Relaxed structures from a DFT study of Hf on Si's site at the 30° Shockley partial in Si (Fd-3m)

They can include metastable forms and reference structures, such as a clean host or a free molecule. Learned potentials proposed many of the starting structures, and made any amorphous part.

The defect in the dipole's cell (HfSi575), relaxed in r2SCAN:
576
Lattice="20.5541 -18.8822 0.9265 19.5229 18.8822 -0.7957 0 0 15.3992" pbc="T T T"
Si 11.99 9.027 -0.314
Si 27.568 9.823 -0.26
Si 25.386 6.668 -0.165
Si 25.363 9.018 -0.18
Si 14.231 9.805 -0.202
Si 14.256 12.172 -0.185
Si 16.551 3.531 -0.078
Si 23.234 3.529 -0.057
Si 16.499 5.886 -0.147
Si 23.175 5.881 -0.117
Si 18.725 6.666 -0.118
Si 18.706 9.022 -0.137
Si 20.929 9.805 -0.132
Si 20.938 12.162 -0.106
Si 16.498 12.947 -0.119
Si 23.158 12.949 -0.131
Si 16.558 15.307 -0.053
Si 23.193 15.305 -0.068
Si 21.025 2.74 -0.035
Si 18.799 16.103 -0.021
Si 12.379 -0.411 0.145
Si 18.921 -0.396 0.092
Si 14.55 0.389 0.075
Si 21.128 0.387 0.079
Si 19.052 -2.749 0.187
Si 12.422 -2.778 0.268
Si 25.782 -2.729 0.275
Si 28.088 -6.662 0.412
Si 10.288 -6.034 0.435
Si 10.284 -3.726 0.437
Si 30.321 -5.841 0.511
Si 30.339 -3.452 0.461
Si 8.048 -6.727 0.558
Si 5.876 -2.771 0.67
Si 32.639 -2.797 0.762
Si 5.95 -0.39 0.846
Si 3.785 0.41 0.937
Si 32.764 -0.453 0.974
Si 39.534 -0.41 1.07
Si 37.336 0.396 1.106
Si 4.061 2.764 1.16
Si 6.33 3.53 1.243
Si 6.374 5.894 1.32
Si 33.095 3.639 1.405
Si 30.849 3.007 1.479
Si 33.147 5.972 1.466
Si 8.624 6.646 1.522
Si 28.706 6.706 1.618
Si 28.691 9.048 1.638
Si 10.872 9.838 1.584
Si 9.184 -0.624 1.718
Si 10.949 2.693 1.683
Si 13.135 5.878 1.684
Si 26.509 5.889 1.749
Si 15.356 9.027 1.737
Si 13.173 3.515 1.766
Si 26.563 3.534 1.811
Si 19.843 5.879 1.816
Si 15.366 6.665 1.762
Si 22.061 6.662 1.807
Si 22.038 9.015 1.79
Si 17.588 9.806 1.784
Si 24.253 9.798 1.753
Si 24.254 12.147 1.775
Si 17.606 12.166 1.809
Si 19.835 12.951 1.827
Si 17.682 2.742 1.869
Si 24.361 2.742 1.868
Si 19.899 3.525 1.877
Si 19.886 15.308 1.896
Si 22.112 16.106 1.88
Si 15.599 -0.4 2.047
Si 22.289 -0.399 1.992
Si 11.245 0.368 2.041
Si 17.805 0.39 2.012
Si 24.498 0.389 1.966
Si 17.954 -16.115 2.081
Si 20.184 -15.319 2.073
Si 20.237 -12.961 2.147
Si 20.185 -3.531 2.119
Si 15.727 -2.754 2.132
Si 22.403 -2.751 2.129
Si 29.083 -0.294 2.075
Si 22.468 -12.176 2.167
Si 15.831 -12.138 2.191
Si 15.828 -9.793 2.225
Si 22.489 -9.814 2.198
Si 18.043 -9.017 2.191
Si 24.722 -9.033 2.248
Si 18.021 -6.666 2.181
Si 24.719 -6.667 2.23
Si 13.571 -5.905 2.243
Si 20.238 -5.885 2.173
Si 13.528 -3.552 2.194
Si 26.938 -3.5 2.235
Si 11.388 -9.065 2.347
Si 26.953 -5.871 2.31
Si 9.169 -2.883 2.328
Si 29.17 -2.662 2.326
Si 29.198 -9.854 2.407
Si 11.375 -6.727 2.371
Si 31.441 -6.662 2.472
Si 6.941 -5.953 2.499
Si 6.96 -3.616 2.545
Si 33.692 -5.913 2.659
Si 33.738 -3.547 2.725
Si 7.254 0.366 2.695
Hf 31.401 0.857 2.72
Si 36 -2.792 2.808
Si 2.715 -0.408 2.854
Si 0.525 0.399 2.902
Si 36.222 -0.432 3.014
Si 34.045 0.394 3.068
Si 7.476 2.706 3.151
Si 34.165 2.785 3.297
Si 32.031 6.712 3.417
Si 9.746 3.432 3.539
Si 29.815 3.654 3.527
Si 9.751 5.823 3.481
Si 29.805 5.98 3.545
Si 11.99 9.027 3.537
Si 11.986 6.647 3.582
Si 14.229 9.81 3.65
Si 27.58 9.815 3.582
Si 14.319 2.735 3.732
Si 27.663 2.737 3.741
Si 16.495 5.881 3.703
Si 23.183 5.88 3.729
Si 18.721 6.663 3.731
Si 25.394 6.671 3.678
Si 18.706 9.02 3.711
Si 25.369 9.022 3.667
Si 20.93 9.805 3.716
Si 14.249 12.179 3.67
Si 20.945 12.163 3.74
Si 16.492 12.951 3.735
Si 23.167 12.95 3.715
Si 21.03 2.74 3.81
Si 16.545 3.524 3.772
Si 23.238 3.526 3.786
Si 16.546 15.311 3.81
Si 23.215 15.308 3.776
Si 18.784 16.104 3.832
Si 18.96 -0.397 3.927
Si 25.544 -0.39 3.942
Si 21.166 0.387 3.91
Si 27.741 0.37 3.889
Si 21.271 -16.116 3.989
Si 16.87 -15.311 4.028
Si 23.514 -15.321 4.018
Si 19.059 -2.75 4.033
Si 12.227 -0.429 4.05
Si 14.441 0.385 3.954
Si 16.907 -12.952 4.103
Si 23.573 -12.962 4.094
Si 19.132 -12.173 4.081
Si 19.143 -9.815 4.113
Si 21.368 -9.033 4.12
Si 21.351 -6.676 4.107
Si 16.903 -5.892 4.107
Si 23.577 -5.897 4.138
Si 16.851 -3.539 4.056
Si 23.532 -3.54 4.075
Si 12.416 -2.774 4.125
Si 25.751 -2.742 4.117
Si 25.815 -12.188 4.162
Si 12.506 -9.837 4.243
Si 25.841 -9.82 4.186
Si 14.712 -9.03 4.162
Si 14.693 -6.68 4.156
Si 28.081 -9.041 4.304
Si 28.089 -6.661 4.261
Si 10.245 -5.914 4.291
Si 10.226 -3.553 4.299
Si 30.326 -3.456 4.306
Si 8.045 -6.722 4.405
Si 30.326 -5.844 4.365
Si 5.917 -2.791 4.511
Si 32.609 -2.742 4.648
Si 6.13 -0.429 4.633
Si 3.922 0.392 4.739
Si 39.469 -0.407 4.932
Si 32.912 -0.408 5.043
Si 37.267 0.397 4.992
Si 4.08 2.756 4.998
Si 6.344 3.52 5.076
Si 6.383 5.888 5.161
Si 30.818 0.539 5.281
Si 33.117 3.604 5.274
Si 33.13 5.947 5.323
Si 30.915 2.851 5.442
Si 8.629 6.646 5.366
Si 10.874 9.839 5.435
Si 10.922 2.68 5.547
Si 13.126 5.867 5.537
Si 28.697 6.717 5.493
Si 28.686 9.056 5.497
Si 13.159 3.499 5.62
Si 26.5 5.895 5.601
Si 15.361 6.657 5.611
Si 15.355 9.02 5.583
Si 22.038 9.014 5.637
Si 17.588 9.802 5.631
Si 24.253 9.796 5.601
Si 24.25 12.145 5.627
Si 17.686 2.742 5.714
Si 24.345 2.742 5.723
Si 19.902 3.524 5.722
Si 26.544 3.541 5.651
Si 19.846 5.879 5.662
Si 22.063 6.661 5.651
Si 17.61 12.162 5.654
Si 19.839 12.95 5.671
Si 19.894 15.308 5.736
Si 22.121 16.107 5.718
Si 17.831 0.39 5.832
Si 17.938 -16.117 5.941
Si 20.171 -15.321 5.925
Si 15.634 -0.401 5.852
Si 22.246 -0.402 5.871
Si 28.825 -0.425 5.862
Si 24.441 0.389 5.854
Si 20.229 -12.963 5.999
Si 15.819 -12.159 6.048
Si 22.46 -12.177 6.019
Si 22.481 -9.819 6.049
Si 18.036 -9.027 6.043
Si 18.013 -6.674 6.035
Si 20.23 -5.892 6.026
Si 13.535 -3.555 6.043
Si 20.178 -3.537 5.972
Si 15.732 -2.755 5.973
Si 22.394 -2.755 5.981
Si 11.092 0.348 5.99
Si 15.819 -9.809 6.078
Si 24.714 -9.042 6.099
Si 24.704 -6.681 6.079
Si 13.575 -5.908 6.085
Si 26.894 -3.535 6.081
Si 11.386 -9.067 6.171
Si 11.378 -6.73 6.171
Si 26.936 -5.897 6.158
Si 29.128 -2.741 6.176
Si 29.199 -9.854 6.256
Si 31.443 -6.66 6.326
Si 9.144 -2.873 6.305
Si 6.935 -5.957 6.351
Si 6.944 -3.62 6.422
Si 33.688 -5.897 6.512
Si 33.73 -3.525 6.591
Si 2.767 -0.404 6.643
Si 7.094 0.396 6.645
Si 35.995 -2.767 6.669
Si 0.57 0.398 6.702
Si 36.167 -0.405 6.923
Si 9.143 -0.62 6.96
Si 33.967 0.424 7.017
Si 7.447 2.725 7.02
Si 34.164 2.784 7.17
Si 9.745 5.829 7.334
Si 32.021 6.719 7.272
Si 9.732 3.442 7.394
Si 29.818 3.592 7.404
Si 29.81 5.939 7.398
Si 11.984 6.647 7.432
Si 11.992 9.026 7.385
Si 27.566 9.825 7.429
Si 16.501 5.882 7.549
Si 25.383 6.67 7.53
Si 25.361 9.019 7.517
Si 14.232 9.807 7.494
Si 14.259 12.176 7.51
Si 14.332 2.734 7.579
Si 27.643 2.76 7.582
Si 16.552 3.527 7.619
Si 23.226 3.529 7.639
Si 23.173 5.881 7.581
Si 18.726 6.664 7.579
Si 18.708 9.02 7.56
Si 20.931 9.804 7.565
Si 20.94 12.161 7.589
Si 16.502 12.949 7.579
Si 23.159 12.949 7.564
Si 16.563 15.309 7.648
Si 23.195 15.305 7.628
Si 21.019 2.739 7.663
Si 18.805 16.104 7.676
Si 21.282 -16.117 7.829
Si 12.381 -0.411 7.844
Si 18.915 -0.399 7.792
Si 25.568 -0.403 7.79
Si 14.554 0.388 7.773
Si 21.119 0.385 7.777
Si 27.754 0.407 7.757
Si 16.864 -15.316 7.894
Si 23.524 -15.325 7.856
Si 23.577 -12.965 7.937
Si 19.13 -12.174 7.934
Si 16.842 -3.537 7.909
Si 23.524 -3.542 7.928
Si 19.051 -2.752 7.886
Si 16.908 -12.959 7.96
Si 25.821 -12.196 8.007
Si 19.143 -9.817 7.964
Si 25.841 -9.827 8.034
Si 14.705 -9.032 8.013
Si 21.367 -9.034 7.971
Si 14.682 -6.682 8.008
Si 21.35 -6.678 7.958
Si 16.893 -5.891 7.959
Si 23.575 -5.899 7.989
Si 12.423 -2.778 7.967
Si 25.746 -2.754 7.973
Si 12.491 -9.816 8.093
Si 28.083 -6.666 8.113
Si 10.287 -6.034 8.133
Si 10.284 -3.725 8.136
Si 28.081 -9.045 8.154
Si 30.321 -5.847 8.217
Si 30.323 -3.459 8.169
Si 8.047 -6.725 8.251
Si 5.876 -2.769 8.364
Si 32.595 -2.717 8.515
Si 5.951 -0.389 8.537
Si 3.787 0.411 8.626
Si 39.562 -0.411 8.757
Si 37.376 0.395 8.804
Si 32.811 -0.369 8.941
Si 4.061 2.765 8.857
Si 6.33 3.529 8.941
Si 6.375 5.893 9.02
Si 33.11 3.611 9.13
Si 33.13 5.95 9.174
Si 8.625 6.645 9.221
Si 30.9 2.878 9.341
Si 28.686 6.742 9.317
Si 28.681 9.075 9.334
Si 10.875 9.834 9.284
Si 9.183 -0.622 9.415
Si 10.949 2.693 9.382
Si 13.136 5.876 9.383
Si 26.498 5.901 9.449
Si 15.36 9.02 9.429
Si 13.174 3.514 9.465
Si 26.539 3.548 9.509
Si 19.842 5.879 9.515
Si 15.369 6.661 9.457
Si 22.059 6.664 9.505
Si 22.036 9.017 9.488
Si 17.591 9.804 9.481
Si 24.251 9.801 9.451
Si 24.252 12.15 9.473
Si 17.611 12.162 9.504
Si 19.84 12.949 9.524
Si 17.681 2.742 9.569
Si 24.342 2.745 9.57
Si 19.897 3.525 9.577
Si 19.894 15.306 9.591
Si 22.118 16.105 9.577
Si 15.601 -0.4 9.749
Si 22.252 -0.402 9.709
Si 28.819 -0.382 9.71
Si 11.244 0.368 9.739
Si 17.807 0.39 9.716
Si 24.446 0.391 9.693
Si 17.969 -16.118 9.787
Si 20.191 -15.319 9.772
Si 20.239 -12.962 9.847
Si 20.177 -3.537 9.822
Si 15.728 -2.753 9.832
Si 22.393 -2.755 9.834
Si 15.819 -12.156 9.899
Si 22.469 -12.178 9.866
Si 15.82 -9.807 9.927
Si 22.485 -9.819 9.898
Si 18.036 -9.025 9.892
Si 24.717 -9.041 9.948
Si 18.014 -6.673 9.882
Si 24.706 -6.679 9.93
Si 13.571 -5.903 9.942
Si 20.231 -5.891 9.875
Si 13.529 -3.55 9.894
Si 26.898 -3.53 9.937
Si 11.385 -9.06 10.047
Si 26.938 -5.893 10.011
Si 9.168 -2.882 10.026
Si 29.123 -2.712 10.025
Si 30.887 0.617 9.957
Si 29.199 -9.855 10.107
Si 11.375 -6.723 10.07
Si 31.45 -6.666 10.171
Si 6.938 -5.948 10.192
Si 6.958 -3.611 10.24
Si 33.7 -5.911 10.352
Si 33.748 -3.545 10.417
Si 7.249 0.366 10.393
Si 36.017 -2.778 10.504
Si 2.732 -0.408 10.548
Si 0.549 0.399 10.593
Si 36.298 -0.422 10.712
Si 34.134 0.382 10.776
Si 7.474 2.705 10.85
Si 34.201 2.762 10.996
Si 32.027 6.721 11.119
Si 9.745 3.431 11.238
Si 29.788 3.727 11.226
Si 9.751 5.822 11.18
Si 29.784 6.038 11.239
Si 11.992 9.023 11.236
Si 11.987 6.644 11.281
Si 14.235 9.797 11.341
Si 27.569 9.839 11.277
Si 14.319 2.736 11.433
Si 27.654 2.771 11.431
Si 16.495 5.882 11.403
Si 23.177 5.884 11.431
Si 18.722 6.663 11.432
Si 25.386 6.678 11.381
Si 18.706 9.021 11.411
Si 25.364 9.029 11.367
Si 20.93 9.806 11.417
Si 14.262 12.16 11.353
Si 20.945 12.163 11.441
Si 16.5 12.945 11.43
Si 23.167 12.95 11.416
Si 21.024 2.741 11.513
Si 16.545 3.525 11.473
Si 23.23 3.53 11.49
Si 16.56 15.304 11.498
Si 23.215 15.308 11.477
Si 18.796 16.102 11.527
Si 18.957 -0.395 11.639
Si 21.16 0.389 11.633
Si 27.708 0.405 11.609
Si 21.279 -16.115 11.689
Si 16.884 -15.313 11.733
Si 23.519 -15.32 11.718
Si 19.059 -2.749 11.738
Si 12.226 -0.427 11.749
Si 25.533 -0.395 11.65
Si 14.44 0.386 11.654
Si 16.918 -12.956 11.804
Si 23.576 -12.961 11.794
Si 19.137 -12.17 11.781
Si 19.146 -9.813 11.813
Si 21.369 -9.031 11.82
Si 21.351 -6.675 11.808
Si 16.904 -5.89 11.808
Si 23.577 -5.896 11.84
Si 16.851 -3.538 11.758
Si 23.529 -3.539 11.78
Si 12.416 -2.772 11.824
Si 25.749 -2.745 11.827
Si 25.818 -12.187 11.862
Si 12.508 -9.829 11.941
Si 25.843 -9.82 11.886
Si 14.713 -9.025 11.862
Si 14.694 -6.676 11.856
Si 28.083 -9.041 12.005
Si 28.092 -6.661 11.961
Si 10.243 -5.909 11.99
Si 10.225 -3.549 11.999
Si 30.346 -3.456 12.003
Si 8.038 -6.705 12.102
Si 30.332 -5.845 12.057
Si 5.918 -2.792 12.212
Si 32.637 -2.744 12.338
Si 6.129 -0.43 12.336
Si 3.921 0.391 12.444
Si 30.95 0.611 12.424
Si 39.52 -0.411 12.63
Si 33.009 -0.41 12.669
Si 37.34 0.397 12.677
Si 4.081 2.755 12.7
Si 6.344 3.519 12.777
Si 33.141 3.616 12.945
Si 6.383 5.887 12.862
Si 30.94 2.875 13.041
Si 33.143 5.954 13.016
Si 8.629 6.644 13.066
Si 10.874 9.837 13.133
Si 10.921 2.679 13.247
Si 13.126 5.867 13.238
Si 28.677 6.77 13.178
Si 28.677 9.094 13.189
Si 13.158 3.499 13.32
Si 26.498 5.903 13.301
Si 15.361 6.658 13.312
Si 15.355 9.02 13.284
Si 22.036 9.016 13.339
Si 17.589 9.802 13.333
Si 24.252 9.798 13.304
Si 24.249 12.146 13.33
Si 17.686 2.745 13.417
Si 24.345 2.745 13.422
Si 19.902 3.527 13.426
Si 26.539 3.547 13.353
Si 19.845 5.881 13.364
Si 22.061 6.664 13.355
Si 17.61 12.161 13.355
Si 19.84 12.95 13.373
Si 19.894 15.308 13.438
Si 22.122 16.107 13.421
Si 29.019 -0.342 13.458
Si 17.826 0.393 13.538
Si 17.958 -16.115 13.641
Si 20.184 -15.316 13.627
Si 15.63 -0.399 13.554
Si 22.274 -0.397 13.584
Si 24.48 0.394 13.583
Si 20.238 -12.958 13.698
Si 22.467 -12.171 13.718
Si 15.828 -12.149 13.742
Si 22.489 -9.811 13.748
Si 18.041 -9.021 13.743
Si 18.018 -6.668 13.736
Si 20.235 -5.887 13.728
Si 13.534 -3.552 13.742
Si 20.183 -3.532 13.675
Si 15.732 -2.752 13.674
Si 22.401 -2.75 13.688
Si 11.09 0.348 13.69
Si 15.825 -9.801 13.776
Si 24.722 -9.03 13.799
Si 24.719 -6.666 13.779
Si 13.576 -5.903 13.784
Si 26.93 -3.505 13.782
Si 11.386 -9.058 13.869
Si 11.379 -6.724 13.87
Si 26.954 -5.875 13.857
Si 29.169 -2.686 13.857
Si 29.2 -9.855 13.956
Si 31.445 -6.663 14.022
Si 9.143 -2.873 14.006
Si 6.934 -5.956 14.057
Si 6.942 -3.62 14.126
Si 33.703 -5.934 14.194
Si 33.758 -3.581 14.251
Si 7.091 0.394 14.349
Si 36.008 -2.781 14.353
Si 2.769 -0.405 14.356
Si 0.573 0.397 14.418
Si 36.22 -0.419 14.574
Si 34.043 0.408 14.635
Si 9.141 -0.621 14.662
Si 7.447 2.724 14.721
Si 34.163 2.774 14.855
Si 29.79 3.648 14.965
Si 9.744 5.829 15.034
Si 29.809 5.978 15.047
Si 32.031 6.729 14.959
Si 9.731 3.441 15.095
Si 11.983 6.648 15.133
Si 14.331 2.735 15.279
Si 27.661 2.759 15.269
Si 21.284 -16.116 15.533
Si 25.713 -0.373 15.483
Si 27.962 0.425 15.456
Si 16.858 -15.312 15.584
Si 23.526 -15.324 15.559
Si 23.579 -12.964 15.638
Si 19.135 -12.169 15.631
Si 16.844 -3.534 15.608
Si 23.552 -3.523 15.627
Si 16.913 -12.954 15.653
Si 25.821 -12.194 15.707
Si 19.149 -9.811 15.663
Si 25.844 -9.824 15.734
Si 14.709 -9.024 15.71
Si 21.374 -9.026 15.67
Si 14.684 -6.676 15.707
Si 21.363 -6.667 15.657
Si 16.896 -5.887 15.658
Si 23.591 -5.883 15.688
Si 12.496 -9.809 15.789
Si 28.082 -9.042 15.853
